Within transition-state theory on r²SCAN+rVV10, H2 adsorbed on methylated amorphous SiO2 (a model of SiOCH), with 2.8 Si-CH3 and 1.4 OH per nm², carrying the product of Ru(chd)(CO)3 → Ru(chd)(CO)2* + CO (1.45 nm² supercell, gas pressure 10 Pa) (remark: not checked against measurements; one patch of a glass that a learned potential made; the slab may have a lower form) is found to have a log10 of the fractional coverage of physisorbed or chemisorbed intact molecules in equilibrium with the gas at 250 °C, not counting reactions of -7.1.